DFT results

Calculations on InGaAlAs3 (Pmn21) with DFT-PBEsol yield a V/N of 24.6 Å^3/atom.